- B8EuF32Mg3 (C2/m, no. 12): r²SCAN+rVV10 bulk modulus 29 GPa